Calculations on Mo(CO)6 adsorbed on a full inhibitor layer of pyridine (bound by pyridine → pyridine*; 0.9 per nm²) on a-Al2O3 slab with 7.2 surface OH per nm² (1.11 nm² cell) with transition-state theory on optB88-vdW//r2SCAN+rVV10 (remark: not checked against measurements; one patch of a glass that a learned potential made; the slab has a lower form; with estimated vibrations) yield a Arrhenius activation energy of molecular desorption (250 °C) of 0.92 eV, a log10 of the rate constant of molecular desorption in s⁻¹ (150 °C) of 5.5, a log10 of the rate constant of molecular desorption in s⁻¹ (250 °C) of 7.6 and a log10 of the rate constant of molecular desorption in s⁻¹ (350 °C) of 9.0.
With transition-state theory on optB88-vdW//r2SCAN+rVV10, we obtain for dicarbonyl(methylcyclopentadienyl)(nitrosyl)molybdenum adsorbed on clean (110) surface of tungsten (1.13 nm² cell) (remark: not checked against measurements; the adsorbed molecule has a nearly broken bond) a Arrhenius activation energy of molecular desorption (250 °C) of 6.03 eV, a log10 of the rate constant of molecular desorption in s⁻¹ (150 °C) of -50.1, a log10 of the rate constant of molecular desorption in s⁻¹ (250 °C) of -36.4, a log10 of the rate constant of molecular desorption in s⁻¹ (350 °C) of -27.1 and a log10 of the rate constant of molecular desorption in s⁻¹ (450 °C) of -20.4.
Calculations on (cyclopentadienyl)tris(dimethylamido)hafnium adsorbed on a full inhibitor layer of 2,2,6,6-tetramethyl-3,5-heptanedione (enol) (bound by Hthd → C11H19O2* + ½ H2; 1.9 per nm²), less one molecule per cell, on clean (0001) surface of ruthenium (1.57 nm² cell) with transition-state theory on r2SCAN+rVV10 (remark: not checked against measurements; with estimated vibrations) yield a Arrhenius activation energy of molecular desorption (250 °C) of 2.30 eV, a log10 of the prefactor of molecular desorption in s⁻¹ (250 °C) of 23.9, a log10 of the rate constant of molecular desorption in s⁻¹ (150 °C) of -3.6, a log10 of the rate constant of molecular desorption in s⁻¹ (250 °C) of 1.7 and a log10 of the rate constant of molecular desorption in s⁻¹ (350 °C) of 5.2.
Calculations on chlorotrimethylsilane adsorbed on a-HfO2 slab with 6.7 surface OH per nm² (1.19 nm² cell) with transition-state theory on HSE06-D3(BJ)//r2SCAN+rVV10 (remark: not checked against measurements; one patch of a glass that a learned potential made) yield a Arrhenius activation energy of molecular desorption (250 °C) of 0.92 eV, a log10 of the rate constant of molecular desorption in s⁻¹ (150 °C) of 5.3, a log10 of the rate constant of molecular desorption in s⁻¹ (250 °C) of 7.4, a log10 of the rate constant of molecular desorption in s⁻¹ (350 °C) of 8.9 and a log10 of the rate constant of molecular desorption in s⁻¹ (450 °C) of 9.8.